* PbFCl-type neodymium oxide chloride: r2SCAN+rVV10 volumetric mass density 5.91 g/cm^3
* CoTeO3 (cobalt(II) tellurite) in Pnma: r2SCAN+U volumetric mass density 6.41 g/cm^3, E_hull (compound itself excluded from the hull) 41 meV atom⁻¹
* Cs2SrBr4 in I4/mmm: r2SCAN meta-GGA volumetric mass density 3.49 g/cm^3, E_hull (compound itself excluded from the hull) 23 meV atom⁻¹, cohesive energy 3.41 eV/atom
* Ti7SiN8 in Fm-3m: r2SCAN meta-GGA volumetric mass density 5.32 g/cm^3, E_hull (compound itself excluded from the hull) 175 meV atom⁻¹, cohesive energy 6.40 eV/atom, Fermi-level density of states 0.48 per eV per atom